First-principles data

formula & system & theory & average Born effective charge of O perpendicular to the c axis [e] & average Born effective charge of O, ∥ c [e] \\
\hline
w-AlN:(Be,O) with Be substituting 2.08% of cations and O substituting 2.08% of anions & cell and ions relaxed to zero stress, single Al$_{47}$BeN$_{47}$O SQS cell & r2SCAN+rVV10 & -2.20 & -2.46 \\
Li-In co-doped wurtzite ZnO with 4.17% Li and 4.17% In on the cation sites & cell and ions relaxed to zero stress, single Zn$_{44}$Li$_{2}$In$_{2}$O$_{48}$ SQS cell & r2SCAN+rVV10 & -2.08 & -2.12 \\
w-GaN:(Mg,O) with Mg substituting 8.33% of cations and O substituting 8.33% of anions & cell and ions relaxed to zero stress, single Ga$_{44}$Mg$_{4}$N$_{44}$O$_{4}$ SQS cell & r2SCAN+rVV10 & -2.45 & -2.62 \\